First-principles data

cubic ordered K1.25Li0.75O [#215] by GW (G0W0 from r2SCAN) → calculated band-gap energy 3.6 eV
In3P2Sb [I-4m2] by TM → calculated band-gap energy 0.2 eV